bixbyite In2O3 (Ia-3), Rh on In's site, S6-symmetric In site, neutral, 1e20 defects/cm³, 300 K, relaxation-time approximation by r2SCAN + T-matrix and Boltzmann transport (remark: this method missed its lab check) → cut-off frequency below which phonon modes account for 50% of the lattice heat conduction 1.5 THz, cutoff phonon mean free path for 50% accumulation of κ_lat 120 nm
Ru→Al substitution (Ru in place of Al) at the Σ3 (112)[1-10] symmetric tilt GB in CsCl-structure RhAl, substituting for Al 1.3 Å from the boundary plane, one solute atom per 0.87 nm² by r2SCAN (remark: not checked against measurements; a lower, rearranged form isn't counted) → segregation energy relative to a substitutional site in bulk RhAl (negative = favorable segregation) -0.92 eV
aqueous species Mn(NH₃)(H₂O)₅²⁺, octahedral, sextet by ωB97M-V/SMD//B3LYP-D4 with 12 explicit outer waters → intrinsic atomic orbital charge summed over the explicit outer waters 0.52 e
Mo (Im-3m), B bound to a monovacancy, B next to 13 Mo by r2SCAN → B LVM energy (lowest of 3 modes, fixed host) 24 meV, second-lowest of the three local vibrational mode energies of B (host atoms fixed) 28 meV, highest B vibrational frequency ħω in the rigid-lattice approximation 28 meV
LaPd₃S₄ (Pm-3n), r2SCAN structure by r2SCAN → areal ballistic conductance for transport normal to the (001) plane 0.236 ×10¹⁵ S/m², areal ballistic conductance for transport normal to the (110) plane 0.262 ×10¹⁵ S/m², areal ballistic conductance for transport normal to the (111) plane 0.276 ×10¹⁵ S/m²
gaseous HfH4⁻, doublet, anion of: hafnium tetrahydride by ωB97X-D3(BJ) → vibrational zero-point energy 0.503 eV, lowest normal-mode frequency (harmonic) 391 cm⁻¹, ω_max (harmonic) 1547 cm⁻¹
the reaction Al(N(CH3)2)F2* → AlF2* + N(CH3)2* on Al-terminated γ-TiAl(110) by RPBE//rev-vdW-DF2 (remark: this method puts whole depositions too far uphill) → ΔE_rxn (species adsorbed separately) 0.50 eV
gaseous GeH3(SiH3), name: (silyl)germane by ωB97M-V without VV10//ωB97X-D3(BJ) → permanent dipole moment 0.13 D
otherwise unpassivated Si(001)-(2×1) with Ge in the topmost layer, reaction AsHC(CH3)3* → AsH* + H* + CH2C(CH3)2(g) (β-hydride elimination; the group's β H atom goes to a surface Ge atom that is three or more bonds from its site) at the two atoms of one dimer (Ge-AsHC(CH3)3 and Ge-H), 2.36 nm² cell by HSE06-D3(BJ)//r2SCAN+rVV10 (remark: not checked against measurements) → ΔE_rxn (separated products) 1.03 eV
a-InGaZnO (In:Ga:Zn = 4:2:3), O atom (bonded to 1 Ga and 2 Zn; 3.28 Å from the defect) at an O vacancy holding one H (charge +1; as H on metal; the missing O was bonded to 2 In and 1 Zn; nearest metals In at 2.0 Å, Zn at 2.1 Å, In at 2.1 Å, Ga at 3.5 Å and In at 3.5 Å) by r2SCAN (remark: not checked against measurements; a learned potential made the glass; without the cell's charged background, about 0.2 eV higher per unit of positive charge; with the core hole its sign may differ) → initial-state contribution to the O 1s binding energy shift from the average over O atoms in the defect-free film -0.06 eV, initial-state O 1s core-level binding energy shift relative to the same atom in the defect-free structure 0.35 eV
H₂* → 2 H* on Co(0001) by r2SCAN+rVV10//rev-vdW-DF2 (remark: the same calculation in rev-vdW-DF2 missed its lab check; a stray imaginary mode, so a lower structure may lie near; it probably has a faster way to split; DFT didn't follow the whole path) → ETS − EIS, with the adsorbed reactant as initial state 0.31 eV, transition-state level on the energy profile, with the gas-phase reactant as zero -0.04 eV
isolated system of one neutral helium atom and one neutral beryllium atom, lowest electronic state found, classical scattering by the repulsive part of the potential, by centre-of-mass energy by scalar-relativistic r2SCAN (remark: not checked against measurements) → σm at 100 eV 0.545 Å², σm at 300 eV 0.187 Å², σm at 1000 eV 0.0422 Å²
β-Si3N4 (P63/m), Ta on Si's site, charge 0, spin 1/2, about Cs symmetry, nucleus: Si with 4 N at 1.70 to 1.73 Å, 3.2 Å from the atom with the most spin by DD-PBE0 on HSE06 geometries → Voronoi atomic spin population ρ 0.007 electrons
GeSi₃ (P-4m2), titanium interstitial, an ordered alloy by HSE06 (remark: a lower state may be missing; less sure for a partly filled d or f shell; a charge may not be stable; this method missed its lab check) → double donor level (+1/+2) above Ev 0.11 eV, double donor level (+1/+2) below Ec 0.81 eV
a-InGaZnO (In:Ga:Zn = 2:1:1), O atom (bonded to 2 In, 1 Ga and 1 Zn; 2.75 Å from the defect) at interstitial H (charge +1; as a hydroxyl; nearest metals In at 2.6 Å, Ga at 2.6 Å, In at 2.7 Å, Ga at 2.8 Å and In at 2.8 Å) by LAK on r2SCAN geometries (remark: such values missed their lab check; a learned potential made the glass) → ¹⁷O quadrupole coupling C_Q (eQV_zz/h) -2.75 MHz
gas-phase dissociation PGMEA⁺ (rearranged) → CH3OCH2CHCH3⁺ (rearranged) + OAc, parent molecule: 1-methoxy-2-propyl acetate by ωB97M-V//ωB97X-D3(BJ) (remark: not checked against measurements) → 0 K dissociation energy 1.47 eV
reaction Al(EtCp)I* → AlI* + (EtCp)* on Al/Ni-terminated NiAl(110) by optB88-vdW//rev-vdW-DF2 (remark: this method puts whole depositions too far uphill) → ΔE_rxn (species adsorbed separately) 0.46 eV
HfO2/SiO2 on Si(001), Si atom (bonded to 1 O at 1.64 Å and 3 Si at 2.33 to 2.44 Å; 0.6 Å into the Si from the Si/SiO2 interface at the channel's lower face) in a stack by HSE06 ΔSCF (remark: atoms' shifts narrowly missed their lab check; one small model of the interface; the frozen core made Si's shifts 12% too large in test molecules) → Si 2p XPS peak shift towards higher binding energy from the average position inside the elemental silicon 0.97 eV
hafnon (HfSiO₄), defect pair of a silicon vacancy and an oxygen vacancy, charge -3, spin 1/2, about Cs symmetry, nucleus: Si with 4 O at 1.62 Å, 3.64 Å from the atom with the most spin by DD-PBE0 on HSE06 geometries → Voronoi atomic spin population ρ 0.004 electrons
reaction AlH(AsH₃)(g) + e⁻ → Al(AsH₃)⁺(g) + H(g) + 2e⁻ by B2GP-PLYP-D3(BJ)//ωB97X-D3(BJ) (remark: not checked against measurements; the neutral has a lower form) → thermochemical threshold at 0 K 8.25 eV
an isolated pair of neutral Na and Al atoms, lowest electronic state found by scalar-relativistic r2SCAN → highest occupied one-electron energy level at an internuclear separation of 1.4 Å -3.75 eV, highest occupied one-electron energy level at an internuclear separation of 1.5 Å -3.67 eV, highest occupied one-electron energy level at an internuclear separation of 1.6 Å -3.59 eV, highest occupied one-electron energy level at an internuclear separation of 1.8 Å -3.40 eV, highest occupied one-electron energy level at an internuclear separation of 2 Å -3.52 eV, highest occupied one-electron energy level at an internuclear separation of 2.2 Å -3.33 eV
SiB₃ (Imma) by RPBE//rev-vdW-DF2 (remark: not checked against measurements) → ΔfH at T = 298 K within the harmonic approximation -0.041 eV/atom
OH/m-HfO₂(001) (clean surface), coverage 0.95 per nm², intact by r2SCAN+rVV10 (remark: the surface is metastable, as it has a lower form; a bond of the surface opens) → shortest adsorbate–surface O–Hf distance 2.12 Å, largest O-H bond length change, adsorbed minus free molecule -0.009 Å
alpha-quartz SiO₂, defect pair of a nitrogen atom occupying an oxygen lattice site and a carbon atom occupying a silicon lattice site, charge 0, spin 1/2, about C1 symmetry by r2SCAN on HSE06 geometries → sum of C atomic spin populations -0.01 electrons, sum of N atomic spin populations 0.85 electrons, sum of O atomic spin populations 0.16 electrons, sum of Si atomic spin populations 0.01 electrons
reaction chain-C6* → 2 CCC* on Al/Co-terminated CoAl(110), chain-C6: a chain of bare carbon atoms by harmonic transition-state theory on RPBE//rev-vdW-DF2 (remark: the program warned about an electronic state) → log10 of the reverse rate coefficient in s⁻¹ per surface site at 300 °C, for unit coverages of the reacting species -0.6
aqueous cleavage of the In-O bond of In(OH)2(H2O)-OSn(OH)3 (a cluster model of an oxide of In, Ga, Zn or Sn, such as IGZO or ITO) by HF, 3 further explicit waters, etchant at 1 mol/L, a path on which the metal first binds the new group by r2SCAN-D4/SMD//B3LYP-D4 (remark: this method missed its lab check; the change with temperature is unreliable; the metal has fewer neighbors than in many solids, so may react far more easily than its film; the metal may hold too few waters; ωB97M-V's barriers on metals are below measured ones; forms with a further bridge, which can be much lower, were left out) → log10 of the Eyring rate constant per bond (s⁻¹) at 80 °C and 1 M etchant 6.1
cubic rocksalt (B1) GaN with 33.3% yttrium substitution on the cation sublattice, stress-free, one quasi-random Ga32Y16N48 cell by HSE06 on r2SCAN+rVV10 geometries (remark: the same calculation in r2SCAN+rVV10 missed its lab check) → ΔE vs. wurtzite (B4) 454.9 meV per formula unit
Pd2Si (P-62m), jump of one host Si atom into a neighboring Si vacancy, 3.5 Å jump with fractional vector 0, 0, 1, from the 1b Si site to an equivalent one by PBEsol (remark: not checked against measurements; the crystal distorts easily, so it may depend on the cell; may depend on the cell's size; another atom leaves its site on the way) → migration barrier 2.58 eV
Hf₀.₅Zr₀.₅O₂ in the polar orthorhombic phase (space group Pca2_1, No. 29) with uncompensated V_O on 1.56% of O sites, (111) film at -2% biaxial strain, one quasi-random Hf16Zr16O63 cell by r2SCAN+rVV10 → cell volume normalised by the number of cation sites 32.67 Å^3, average polar distortion amplitude per anion, measured from the fluorite positions 0.308 Å, (σxx + σyy)/2 with z along the plane normal, tensile positive -8.5 GPa
the reaction AlBrCl3* → AlBrCl2* + Cl* on Al-terminated Al3Ta(110) by rev-vdW-DF2 (remark: this method missed its lab check) → ETS − EIS, with the adsorbed reactant as initial state 0.04 eV
AlB2-type TaB₂ (P6/mmm), r2SCAN structure by r2SCAN + Boltzmann transport with a constant relaxation time (remark: this method missed its lab check on Hall coefficients for a constant mean free path) → ordinary low-field Hall coefficient RH for B ∥ a at 295 K (negative for electrons) -1.17 ×10⁻¹⁰ m³/C, ordinary Hall coefficient R0 in the low-field limit (T = 295 K, H ∥ c, negative for electrons) -0.942 ×10⁻¹⁰ m³/C, ordinary Hall effect (OHE) coefficient averaged over orientations at 295 K (weak field, negative for electrons) -1.10 ×10⁻¹⁰ m³/C
Nb on W's site in free-standing monolayer 2H-WTe2 by HSE06 (remark: depends on the cell's size; a lower bound, as the guest's own compounds aren't counted; not checked against measurements) → E^f(q = 0) at the W-rich limit, Nb chemical potential set by bulk bcc Nb -1.21 eV, E^f(q = 0) at the Te-rich limit, Nb chemical potential set by bulk bcc Nb -1.60 eV